We ran r2SCAN+rVV10 on Im-3m Ta(110) on P63/mmc Hf(0001) and found that its work of separation is 4.41 J/m², its shortest distance across is 2.77 Å and its contact potential is 0.429 eV.